First-principles data

| Crystal | Space group | Case | Method | Remark | Result |
|---|---|---|---|---|---|
| non-crystalline Ga-Zn oxide of metal composition Ga:Zn = 1:2 | - | O atom (bonded to 1 Ga and 3 Zn; to 1 Ga and 2 Zn without the defect; 3.34 Å from the defect) at an O vacancy (charge 0; the missing O was bonded to 1 Ga and 3 Zn; nearest metals Zn at 1.7 Å, Zn at 1.8 Å, Zn at 1.9 Å, Ga at 3.0 Å and Zn at 3.2 Å) | HSE06 on r2SCAN geometries | such values missed their lab check; a learned potential made the glass; includes a lasting rearrangement of the glass | ¹⁷O quadrupole coupling constant (C_Q) -3.55 MHz |
| Si(100)-(2×1), with one H on each dimer atom | - | reaction Si-H* + Fe(iPr-amd)2 → Si-Fe(iPr-amd)* + HiPr-amd (ligand exchange on a hydrogen-ended surface; iPr-amd = N,N'-diisopropylacetamidinato), 1.18 nm² cell | rev-vdW-DF2//r2SCAN+rVV10 | not checked against measurements; crowded by its periodic images | activation barrier relative to the adsorbed state 0.57 eV; E_TS − E(separated reactants) -0.23 eV; reverse activation energy from the adsorbed products 0.74 eV |
| a single Sb adatom on Ir(111) | - | - | r2SCAN+rVV10 | not checked against measurements | adsorption energy relative to the free atom (negative = bound) -4.819 eV |
| H-decorated V_O near the interface between amorphous Al2O3 and the (-201) face of β-Ga2O3 | - | 3.1 Å into the a-Al2O3 from interface 1 | r2SCAN | one site in one model; a lower structure may be missing; not checked against measurements | binding energy (positive if bound) relative to interstitial H 5.3 Å into the amorphous Al2O3 (Fermi level at the CBM of β-Ga2O3) 0.39 eV |
| Si0.5Ge0.5(100) bearing OH at the Si end and H at the Ge end of each dimer, zigzagging along the dimer row | - | band of the umbrella of CH3 bonded to Si (3 modes per cell) at the reacting site after the step O-H* + SiMe3(NMe2) → O-SiMe3* + HNMe2, 1.2 nm² per periodic cell | r2SCAN+rVV10 | one random arrangement of the alloy; the product may have lower forms | minimum harmonic wavenumber among the band's modes 1256 1/cm; ω_harm (highest mode of the band) 1274 1/cm; harmonic infrared absorption frequency for surface-normal polarisation 1271 1/cm; ω_harm (E ∥ surface) 1258 1/cm |
| orthorhombic IrSi | No. 62 | sulfur trapped by the iridium vacancy, S with 4 Si and 1 Ir neighbors, incl. vacancy formation, μ_S from H2S with H2 released, μ_Ir from pure Ir | RPBE on rescaled r2SCAN geometries | not checked against measurements | solution energy E_sol excluding zero-point energy 2.67 eV; ZPE-corrected solution energy (ZPE from r2SCAN) 2.59 eV |
| hydroxylated α-cristobalite SiO2(101) with 4.9 single silanols per nm² | - | reaction O-Cr(C5H5)* + H2O → O-Cr(OH)* + CpH (co-reactant's ligand exchange; following O-H* + CrCp2 → O-Cr(C5H5)* + CpH; the grafted Cr is bonded to one O and one OH of the surface), in-plane supercell area 1.63 nm² | HSE06-D3(BJ)//r2SCAN+rVV10 | r2SCAN+rVV10 missed its lab check on barriers; a lower path may exist | activation barrier relative to the adsorbed state 1.09 eV; E_TS − E(separated reactants) 0.26 eV; reverse activation energy from the adsorbed products 0.72 eV; maximum uphill energy along the full pathway through desorption, from any state to any later one 1.53 eV |
| zinc-blende GaSb | No. 216 | Cu_Ga center, net magnetization 1 μB (q = -1), 0 μB (q = -2) | HISS | depends on the cell's size; this method missed its lab check | (2−/−) CTL above the VBM 0.26 eV; (2−/−) CTL below the CBM 0.82 eV |
| anatase TiO2 | No. 141 | V_Ti center, net magnetization 1 μB (q = -1), 0 μB (q = -2), metastable geometry for q = -2 | r2SCAN + one-dimensional multiphonon theory with HSE06 coupling | one charge is never the lowest (negative U); such values missed their lab check badly, and real capture can be far faster | direct multiphonon electron capture cross-section at 300 K, charge state -1 1.5e-16 cm² |
| SiO2 on the polar faces of 4H-SiC | - | C vacancy (charge 0; 1.3 Å into the 4H-SiC from the interface at the Si face (0001) of 4H-SiC; nearest its centre are O at 1.1 Å, Si at 1.8 Å and Si at 1.9 Å) in a stack | PBEsol on HSE06 geometries | atoms' shifts narrowly missed their lab check; one small model of the interface; atoms move off their sites | initial-state shift in the 2p binding energy of one silicon atom caused by the defect centered 3.6 Å away 0.07 eV |
| gaseous Si(OH)(OtBu)2 | - | name: bis(tert-butoxo)(hydroxo)silicon | G0W0@ωB97X-D3(BJ)//ωB97X-D3(BJ) | not checked against measurements | electron binding energy of occupied level 19, numbered downward from the highest with degenerate levels taken together 17.8 eV; electron binding energy of occupied level 20, numbered downward from the highest with degenerate levels taken together 18.7 eV; electron binding energy of occupied level 21, numbered downward from the highest with degenerate levels taken together 19.6 eV; electron binding energy of occupied level 22, numbered downward from the highest with degenerate levels taken together 22.5 eV; electron binding energy of occupied level 23, numbered downward from the highest with degenerate levels taken together 25.0 eV; electron binding energy of occupied level 24, numbered downward from the highest with degenerate levels taken together 30.7 eV |
| α-Ti | - | vacancy-mediated nickel diffusion on the titanium sublattice, path: the lowest for long-range travel within one plane | r2SCAN | a rival form or path lies close; the same calculation in PBEsol missed its lab check | activation volume for migration (positive when the barrier increases with pressure) 1.1 Å3; slope of migration energy vs. tensile biaxial strain in the (001) plane -55 meV/%; lowest (signed) strain coefficient of the migration energy among orientations, under uniaxial tension along [100] -29 meV/%; highest change in migration barrier per unit tensile strain over all orientations, uniaxial stress along [100] 8 meV/% |
| cubic ScAl | No. 221 | vacancy-assisted lithium migration, occupying the Sc lattice site, associated with a missing Sc atom | RPBE on r2SCAN geometries | the same calculation in r2SCAN missed its lab check; the whole cell distorts, so it may depend on the cell's size; an upper bound | activation energy of diffusion at a fixed vacancy concentration 1.49 eV |
| amorphous mixed oxide of indium, gallium and zinc in the atomic proportions 3:2:1 | - | O atom (bonded to 2 In and 1 Ga; 2.74 Å from the defect) at interstitial H (charge -1; as a hydroxyl; nearest metals Ga at 2.4 Å, Ga at 2.5 Å, In at 2.6 Å, In at 2.9 Å and Ga at 3.3 Å) | LAK on r2SCAN geometries | such values missed their lab check; a learned potential made the glass; metals trap two of the electrons, and in HSE06 such forms are almost never as stable as charge +1 | ¹⁷O quadrupole coupling constant (C_Q) 5.03 MHz |
| adsorbed CH3 on the Si-terminated tetragonal-phase WSi2(112) slab with a preadsorbed N(CH3)2 coverage of 4.0 nm⁻² | - | slab cell with a surface area of 1.24 nm² | optB88-vdW//rev-vdW-DF2 | the same calculation in rev-vdW-DF2 missed its lab check on clean surfaces | ΔE_ads (negative for stable adsorption) -2.54 eV; change in adsorbate binding energy from the clean surface (positive = weakened, negative = strengthened) 0.34 eV |
| O vacancy near the SiO2/Si(001) interface (model 3) | - | 5.7 Å into the amorphous SiO2 from interface 1, total charge 0, reaction: Si-Si + a free H atom → Si• + H-Si, or a bridge of H | HISS | one path at one site in one model; not checked against measurements | ΔE‡ (forward) 0.05 eV; reverse energy barrier 2.14 eV; energy change of the reaction (products minus reactants) -2.09 eV |